formula  symmetry  functional  result
IrMgLiCl6  P-31c, No. 163  r2SCAN meta-GGA  field gradient Vzz (Li) -0.03 ×10²¹ V/m²; field gradient's asymmetry (Li) 0.00; quadrupole coupling size (Li) 0.029 MHz; highest NQR line (Li) 0.014 MHz; field gradient Vzz (Mg) 0.30 ×10²¹ V/m²; field gradient's asymmetry (Mg) 0.00
InIr4Ti3  P4/mmm, No. 123  r2SCAN meta-GGA  field gradient Vzz (In) 2.86 ×10²¹ V/m²; field gradient's asymmetry (In) 0.00; quadrupole coupling size (In) 53.5 MHz; highest NQR line (In) 8.91 MHz
La4Sb2PS  P2/m, No. 10  r²SCAN+rVV10  field gradient Vzz (P) -0.52 ×10²¹ V/m²; field gradient's asymmetry (P) 0.77; field gradient Vzz (S) -0.95 ×10²¹ V/m²; field gradient's asymmetry (S) 0.70; quadrupole coupling size (S) 1.59 MHz; highest NQR line (S) 0.857 MHz
AgSr2N  R-3m, No. 166  r²SCAN+rVV10  field gradient Vzz (Sr) 1.88 ×10²¹ V/m²; field gradient's asymmetry (Sr) 0.00; quadrupole coupling size (Sr) 13.9 MHz; highest NQR line (Sr) 2.31 MHz; field gradient Vzz (Ag) 6.98 ×10²¹ V/m²; field gradient's asymmetry (Ag) 0.00